Simulation summary

DFT-r2SCAN predicts that Zr$_{4}$TaN$_{4}$ [I4/m] has a cell length a of 7.091 Å, a cell length c of 4.639 Å, a density of 8.570 g/cm3, a mean NN distance of 2.218 Å, a distance from tantalum to the closest atom in its first coordination shell of 2.208 Å and a maximum first-shell bond length around tantalum of 2.208 Å.
DFT-r2SCAN predicts that Ti$_{2}$CuAl [Pmmm] (under 16 GPa) has a cell length a of 2.762 Å, a lattice constant b of 3.834 Å, a cell length c of 10.23 Å, a density of 5.707 g/cm3, a mean NN distance of 2.498 Å and a distance from titanium to the closest atom in its first coordination shell of 2.428 Å.